MgCdHg3ZnTe6 in P1 by LDA -> alloy formation enthalpy from the Cm parent compounds Cd2Hg3ZnTe6 and Mg2Hg3ZnTe6 0.346 meV/atom